Calculated properties

| Formula | System | Functional | Remark | Nuclear quadrupole coupling constant C_Q of ¹⁷O [MHz] |
|---|---|---|---|---|
| amorphous InGaZnO<sub>4</sub> quenched at 270 K/ps | O atom (bonded to 2 Ga and 1 Zn; to 1 In, 1 Ga and 1 Zn without the defect; 3.92 Å from the defect) at an O vacancy holding one H (charge +1; as H on metal; the missing O was bonded to 1 In, 1 Ga and 2 Zn; nearest metals Zn at 1.6 Å, In at 2.2 Å, Zn at 2.6 Å, Ga at 3.1 Å and In at 3.4 Å) | HSE06 on r2SCAN geometries | such values missed their lab check; a learned potential made the glass; includes a lasting rearrangement of the glass | 4.89 |